DFT results

Sb incorporated in place of trivalent C (bonded to three Si) near the interface between SiO<sub>2</sub> and basal-plane 4H-SiC, 1.0 Å into the 4H-SiC from interface 2, the C face, (000-1), of 4H-SiC against SiO2 | r2SCAN meta-GGA (remark: one site in one model; its depth differs with its charge; not checked against measurements) | passivation reaction energy (negative if exothermic) exchanging atoms with rhombohedral Sb and graphite (Fermi level at mid-gap of 4H-SiC) 1.87 eV